With HSE06 ΔSCF on r2SCAN geometries, we obtain for an O atom (of a hydroxyl; neighbours Ga at 1.87 Å (which has 4 O), Ga at 2.11 Å (6 O), Ga at 2.22 Å (5 O); H at 1.008 Å; 1.01 Å from the defect) at an O vacancy holding two H (charge +2; as one H on metal and a hydroxyl; the missing O was bonded to 1 In and 2 Ga; nearest metals Ga at 1.6 Å, Ga at 2.0 Å, In at 2.6 Å, Ga at 3.2 Å and Ga at 3.3 Å) in amorphous oxide with a metal composition of In:Ga:Zn = 1:4:1 (remark: a learned potential made the glass; without the cell's charged background, about 0.2 eV higher per unit of positive charge) a core-level O 1s binding-energy shift (relative to its element's mean in the defect-free film) of 1.27 eV.
With rev-vdW-DF2, we obtain for the Sb_Nb defect 1.2 Å beneath the Si-terminated (10$\bar{1}$2) surface of NbSi$_{2}$ (Sb moves off-site on relaxation) a height of Sb above the clean surface's top atoms of 0.15 Å, a displacement of Sb from the lattice site of 1.47 Å, a distance from Sb to the nearest Si of 2.76 Å, a distance from Sb to the nearest Nb of 3.13 Å, a Bader charge of Sb of 0.01 e and a largest displacement of a host atom of 1.04 Å.